Calculated properties

Ca2ScAsS2 (space group I4/mmm) by r²SCAN+rVV10 → calculated density 3.34 g/cm3, decomposition energy (negative if stable) 17 meV atom⁻¹, cohesion energy 5.15 eV per atom, total density of states (TDOS) at EF 0.04 per eV per atom
ScAl4Bi4 (space group Pm), no spin by r²SCAN+rVV10 → ΔHf -0.2 eV per atom